Calculated properties

Calculations on a Ga atom (bonded to 4 O; 2.22 Å from the defect) at interstitial H (charge -1; as a hydroxyl; nearest metals Ga at 2.2 Å, Ga at 2.4 Å, In at 2.7 Å, In at 3.0 Å and Ga at 3.2 Å) in a-InGaO (In:Ga = 1:5) with HSE06 on r2SCAN geometries (remark: such values missed their lab check; a learned potential made the glass; metals trap two of the electrons, and in HSE06 such forms are almost never as stable as charge +1; includes a lasting rearrangement of the glass) yield a ⁷¹Ga quadrupole coupling constant (C_Q) of -13.0 MHz.